Calculated properties

r2SCAN+rVV10 run on wurtzite GaN with 16.7% Zn and 16.7% Hf on the cation sublattice, (0001) film at 0% biaxial strain, one quasi-random Ga32Zn8Hf8N48 cell finished: effective coordination number (ECN) of Ga = 3.9, mean bond distance of Ga to its bonded neighbours = 1.951 angstrom, effective coordination number (ECN) of Zn = 3.9, mean bond distance of Zn to its bonded neighbours = 2.034 angstrom, effective coordination number (ECN) of Hf = 4.0, mean bond distance of Hf to its bonded neighbours = 2.043 angstrom
rev-vdW-DF2 on r2SCAN+rVV10 geometries run on Hf2Si2O5N2 in non-crystalline form, reaction Si-N + HF → Si-F + H-N of one molecule with one Si-N bond, lowest found in a search over such bonds (remark: the same calculation in r2SCAN+rVV10 missed its lab check on reaction energies; a learned potential made the glass; the search is unsure in glasses with a metal) finished: reaction energy ΔE referenced to the isolated molecule and the bare glass, negative if favorable = -2.24 eV
rev-vdW-DF2 run on surface reaction MoF6(ads) + H(ads) → MoF5(ads) + HF(ads) on Mo(110) bearing 5.3 preadsorbed H per nm², 1.12 nm² cell (remark: this method missed its lab check on clean surfaces' barriers; only an estimate, as no saddle converged; further bonds break past the saddle) finished: transition-state energy relative to the separately adsorbed reactants = 0.94 eV
r2SCAN+rVV10 run on La-doped rutile TiO2 with 2 La replacing Ti and 1 O vacancy per 8 formula units, lowest arrangement found, (001) film at 0% biaxial strain, space group P1 (remark: not checked against measurements; the rutile cell is partly reconstructed) finished: ECN of La = 5.9, maximum atomic displacement of La relative to its ideal position = 0.79 angstrom, maximum atomic displacement of O relative to its ideal position = 0.77 angstrom
r2SCAN+rVV10 run on bare W(110) surface, full inhibitor layer of hexamethyldisilazane (bound by SiMe3(NHSiMe3) → Si2C6H18N* + ½ H2), 1.48 nm² cell, 2.0 molecules per nm² (remark: a molecule has in effect broken) finished: vdW surface coverage fraction = 0.97, diameter of the widest gap between adsorbed molecules = 0.6 angstrom, mean top-atom height of the adsorbed molecules above the surface = 6.1 angstrom
DD-RSH-CAM run on wurtzite GaN (space group P63mc, No. 186), gallium-site cerium (remark: not checked against measurements) finished: luminescence band width at 300 K for capture of a hole by the defect with charge 0 = 0.62 eV
LAK ΔSCF on r2SCAN geometries run on amorphous In-Ga-Zn oxide (In:Ga:Zn = 5:1:6), O atom (neighbours In at 2.10 Å (which has 4 O), Zn at 2.14 Å (5 O), In at 2.16 Å (5 O), Zn at 2.24 Å (5 O)), defect-free, quenched sample 2 (remark: not checked against measurements; a learned potential made the glass) finished: O 1s core-level binding energy shift relative to the O average in the defect-free film = 0.06 eV
r2SCAN-D4//ωB97X-D3(BJ) run on dissociative ionization of gaseous SiH2FBr into SiH2F + Br⁺ + 2 e⁻ by electron impact (remark: not checked against measurements) finished: thermochemical reaction threshold ΔE(0 K) = 15.88 eV
transition-state theory on r2SCAN+rVV10 run on bare Ru(0001), reaction Ru(tmm)(CO)3 → C7H5O3Ru* + H* (by C-H scission; Ru(tmm)(CO)3 = tricarbonyl(trimethylenemethane)ruthenium) at a full inhibitor layer of ethanethiol (bound by EtSH → C2H5S* + ½ H2; 6.3 per nm²), 1.57 nm² cell, gas at 10 Pa (remark: not checked against measurements; a higher saddle may lie on the way; assumes that the H is carried off; the inhibitors move aside, over an unknown barrier; with estimated vibrations) finished: common logarithm of the net per-site reaction rate in s⁻¹ at 150 °C, competition from other reactions ignored = -31.2, common logarithm of the net per-site reaction rate in s⁻¹ at 250 °C, competition from other reactions ignored = -25.5, common logarithm of the net per-site reaction rate in s⁻¹ at 350 °C, competition from other reactions ignored = -21.6
DFT-HSE06 run on theta-Al2O3 (space group C2/m), F on O's site next to N on O's site, in its lowest form at each charge (remark: not checked against measurements) finished: relaxation volume of the defect with charge 0 = 4.3 Å³, dE_f/dε for biaxial strain in the (001) plane, tension positive, q = 0 = -97 meV/%, strain derivative of the defect formation energy under uniaxial tension along [100], charge state 0 = -24 meV/%
r2SCAN+rVV10//rev-vdW-DF2 run on Cl atom transfer from adsorbed AlCl4 to the Al-terminated θ-CuAl2(001) surface, leaving AlCl3* (remark: this method puts whole depositions too far uphill) finished: reaction energy E_rxn, non-interacting separate adsorbates = 0.10 eV
optB88-vdW//rev-vdW-DF2 run on the reaction Ti(CH3CH(CH3)O)3(NH3)* → Ti(CH3CH(CH3)O)2(NH3)* + CH3CH(CH3)O* on N/Ti-terminated TiN(100) (remark: the same calculation in rev-vdW-DF2 missed its lab check) finished: energy barrier for the surface reaction from the adsorbed initial state = 1.34 eV
DFT-HSE06 run on V_O defect in the interface region of a-SiO2 on a-InGaZnO4, interface model 2, 5.5 Å into the amorphous InGaZnO4 from interface 2, at a site bonded to 3 Ga + 1 In (remark: one site in one model) finished: net spin magnetic moment in charge state +1 = 1 Bohr magnetons, closest Ga···In approach across the vacancy at charge state +1 = 3.38 angstrom, largest atomic Hirshfeld spin population, on In, charge state +1 = 0.38 Bohr magnetons
RPBE on rescaled PBEsol geometries run on Co (space group P63/mmc, No. 194), free-standing (0001) nanofilm (thickness 0.2 nm), 1 atomic layer, 300 K, current along [11-20] (remark: not checked against measurements) finished: ballistic conductance per unit width = 7.88 G₀/nm, ballistic conductance per unit area = 3.01 ×10¹⁵ S/m², ballistic G/A as a fraction of the bulk value = 2.82, electrical conductivity normalized to the bulk value for the same constant relaxation time = 2.98, majority-spin fraction of the ballistic conductance = 22 %
RPBE on rescaled r2SCAN geometries (VASP) run on Al (space group Fm-3m), La on Al's site at the intrinsic stacking fault on (111), relative to its site in the bulk (remark: not checked against measurements) finished: E_seg (hexagonal stacking, 1.2 Å from the fault midplane) = -0.417 eV, site energy at 3.5 Å from the fault center (cubic stacking) = -0.192 eV
rev-vdW-DF2//r2SCAN+rVV10 run on clean Si(001)-(2×1) with a top layer of Ge, reaction AsH3(g) → AsH2* + H* (dissociative adsorption) at the two atoms of one dimer (bare Ge and bare Ge), 2.36 nm² cell (remark: not checked against measurements) finished: adsorption energy before reaction (negative if bound) = -0.68 eV, E_rxn (product vs. separated reactants) = -1.49 eV
PBE0-D3(BJ)//ωB97X-D3(BJ) run on dissociative ionization of gaseous WF2Cl3 into WF2Cl2 + Cl⁺ + 2 e⁻ by electron impact (remark: not checked against measurements) finished: thermochemical reaction threshold ΔE(0 K) = 16.36 eV
r2SCAN-D4/SMD//B3LYP-D4 run on aqueous reaction with reactants HF and SiH(OH)(GeH3)2 and products SiF(OH)(GeH3)2 and H2, undissociated molecules at 1 mol/L in pure water, no explicit solvent (remark: checked against only a few measurements; the continuum hydrates HF too weakly) finished: ΔrG(25 °C) = -114.3 kJ mol⁻¹
PBEsol ΔSCF on r2SCAN+rVV10 geometries run on clean Si-Co-Si trilayer-terminated CoSi2(111), Cl atom (bonded to Si of the surface) of reacted MoCl5 (split into Cl3Mo (on Co and Si), Cl (on Co and Si) and Cl (on Si)), coverage 0.91 per nm² (remark: its lab check passed, but had no case like this; other products may be lower) finished: Cl 2p3/2 XPS peak position on a Fermi-referenced binding-energy scale calibrated with one measured line = 198.37 eV
r2SCAN + Boltzmann transport with electron-phonon scattering run on InRuSc2 (space group P4/mmm, No. 123) (remark: this method missed its lab check) finished: phonon-limited electrical resistivity along a at 295 K = 18.0 μΩ cm, ρc(295 K), phonon-limited = 8.87 μΩ cm, phonon-limited ρ (295 K, from direction-averaged σ) = 13.4 μΩ cm, λ_mfp at 295 K, from ρλ/ρe-ph = 13.4 nm
DFT-r2SCAN run on amorphous Ga2O3, 14 non-hydroxyl O atoms (those within 4 Å of the defect) at interstitial H (charge -1; as a hydroxyl; nearest metals Ga at 2.2 Å, Ga at 2.7 Å, Ga at 3.0 Å, Ga at 3.2 Å and Ga at 3.3 Å) (remark: not checked against measurements; a learned potential made the glass; metals trap two of the electrons, and in HSE06 such forms are almost never as stable as charge +1; includes a lasting rearrangement of the glass; without the cell's charged background, about 0.2 eV higher per unit of positive charge) finished: average initial-state O 1s core-level binding energy shift relative to the same atoms in the defect-free structure = -0.22 eV
r2SCAN+rVV10 run on gadolinium-doped ZrO2 in the polar Pca2_1 phase, Gd on 6.25% of cation sites with compensating V_O on 1.56% of O sites, (001) film at +3% biaxial strain, one quasi-random Zr30Gd2O63 cell, single domain, axis 1 the long one and 3 along the polarization as counted from fluorite finished: clamped-ion piezoelectric coefficient e33 = 0.53 C/m², ionic contribution to the piezoelectric coefficient e33 = -2.75 C/m², frozen-ion elastic constant C33 = 388 GPa
r2SCAN ΔSCF on HSE06 geometries run on SiO2 on the (110) surface of Si0.75Ge0.25 constrained in plane to the silicon lattice, Si atom (bonded to 2 Si at 2.34 to 2.35 Å and 2 Ge at 2.38 to 2.39 Å; 6.7 Å into the Si0.75Ge0.25 from the interface) in a stack (remark: atoms' shifts narrowly missed their lab check; one small model of the interface; the frozen core made Si's shifts 12% too large in test molecules) finished: core-level shift (CLS) of Si 2p from its mean binding energy at interior sites of the Si0.75Ge0.25 = 0.04 eV
r2SCAN+rVV10 run on hydroxylated monoclinic ZrO2(-111), with 4.5 bridging OH per nm², after adsorbing 6.0 HF per nm², removal of one surface atom as ZrF4(g), 1.33 nm² cell (remark: not checked against measurements; a rebuilt layer, which a real surface needn't reach; an upper bound) finished: removal energy of the most easily removed site found, with surface species providing any ligands = 5.98 eV
DFT-HSE06 run on HfSiO4 (space group I41/amd), Si on Hf's site, in its lowest form at each charge (remark: the supercell may bias an open shell's anisotropy; not checked against measurements) finished: Fermi level above EV at which the stable charge state changes between -1 and -2, for a hydrostatic volume change of -1.5% = 5.552 eV, Fermi level above EV at which the stable charge state changes between -1 and -2, for a hydrostatic volume change of +1.5% = 5.210 eV, ε(-1/-2) − E_VBM for the lowest-energy orientation under [100] uniaxial stress at -1% strain = 5.484 eV, ε(-1/-2) − E_VBM for the lowest-energy orientation under [100] uniaxial stress at +1% strain = 5.322 eV
RPBE//rev-vdW-DF2 run on HCOOH on Ir(111) (remark: the same calculation in rev-vdW-DF2 missed its lab check) finished: E_ads (negative if bound) = -0.06 eV, reaction energy to form it from the gases H2O, CH4 and H2 = 2.08 eV
DFT-r2SCAN run on adsorbate-free AlN(10-10), recoil ejection of N from the surface, kick 25° from the outward normal at a random open azimuth to the N atom, which has 3 N-Al bonds to the surface and is outermost, 0.93 nm² cell at 0 K (remark: on a coarse k-mesh that may miss the band edges) finished: calculated slab band gap before the recoil = 3.16 eV
RPBE//rev-vdW-DF2 run on CH3OH/NiSi(111) with mixed Ni/Si termination (remark: the same calculation in rev-vdW-DF2 missed its lab check) finished: E_ads (negative if bound) = -0.24 eV, reaction energy to form it from the gases CH4, H2O and H2 = 1.05 eV
binary-encounter-Bethe (BEB) theory on Hartree-Fock orbitals with an ωB97M-V threshold run on gaseous TiCl3(NH3), name: amminetrichlorotitanium (remark: not checked against measurements; its ionization threshold is unsure; Hartree-Fock's electronic state may differ from DFT's) finished: total electron-impact ionization cross section at 10 eV = 0.164 Å², total electron-impact ionization cross section at 12 eV = 0.347 Å², total electron-impact ionization cross section at 15 eV = 2.18 Å², total electron-impact ionization cross section at 20 eV = 5.84 Å², total electron-impact ionization cross section at 30 eV = 10.7 Å², total electron-impact ionization cross section at 50 eV = 14.6 Å²
DD-PBE0 run on molecule of H2 occupying an interstice of the amorphous InGaZnO4 network, mean over sites beside voids, Fermi level at the conduction band minimum, against H2 gas (remark: a learned potential made the glass; not checked against measurements) finished: defect formation energy (DFE) for q = 0, H2 in molecular form = 0.18 eV
r2SCAN+rVV10 run on pristine RuAl (110) facet, Cl atom (in Cl3OW; bonded to W, and to Ru of the surface) of reacted WOCl4 (split into Cl3OW (on Al and Ru) and Cl (on Al and Ru)), coverage 1.00 per nm² (remark: other products may be lower) finished: Cl-W bond distance = 2.34 angstrom, Cl–Ru bond length to the surface = 2.45 angstrom, z coordinate relative to the highest non-hydrogen atom of the slab without adsorbate = 2.6 angstrom
PBEsol on HSE06 geometries run on c-In2O3, indium-site lithium, charge -1, spin 1/2, on the In site with 6 O at a mean 2.19 Å, about C1 symmetry, nucleus: In with 6 O at 2.11 to 2.20 Å, 2.17 Å from the atom with the most spin (remark: this charge is never the stable one) finished: ¹¹⁵In nuclear quadrupole coupling constant = -131 MHz, net spin within the atom's Voronoi cell = -0.007 electrons